DFT results

| crystal | case | method | remark | free-surface segregation energy from a substitutional site in bulk Cu (negative if bound) (solute on the Ta fracture surface) [eV] |
|---|---|---|---|---|
| Au-doped Cu(111)/bcc Ta(110) coincidence interface | one solute per 0.78 nm² of interface, lattice-matched at 14:10 surface cells with a 10.2° twist, mismatch strain of 3.1% and -2.7% taken up by Ta | DFT-r2SCAN | not checked against measurements; an idealized interface, with no sites tried inside the Ta; the conductor would break within itself first | -1.09 |